First-principles data

Task: estimate the r2SCAN+DMFT at 600 K with a fixed double counting, paramagnetic, with an assumed rate for phonons result for MnCo6Al5 in Cmmm (remark: sensitive to the assumed scattering).
Answer: Seebeck coefficient at 600 K by DMFT -14.2 μV/K

Task: estimate the r2SCAN+DMFT at 600 K with a fixed double counting, paramagnetic, with an assumed rate for phonons result for MnPtAl in P6₃/mmc.
Answer: Seebeck coefficient at 600 K by DMFT 18 μV/K

Task: estimate the r2SCAN+DMFT at 600 K with a fixed double counting, paramagnetic, with an assumed rate for phonons result for RbMn₂Te₄ in P2/m (remark: sensitive to the assumed scattering).
Answer: Seebeck coefficient at 600 K by DMFT 8.9 μV/K

Q: What does r2SCAN+DMFT at 600 K, paramagnetic, with an assumed rate for phonons give for 6H-perovskite Ba₃InRu₂O₉ (remark: sensitive to the assumed scattering)?
A: The Seebeck coefficient at 600 K by DMFT is -83.1 μV/K.

Q: What does r2SCAN+DMFT at 600 K with a fixed double counting, paramagnetic, with an assumed rate for phonons give for MnCo5Ga4 in R-3m (double counting: fixed, bands: r2scan, kelvin: 600) (remark: sensitive to the assumed scattering)?
A: The Seebeck coefficient at 600 K by DMFT is -14.2 μV/K.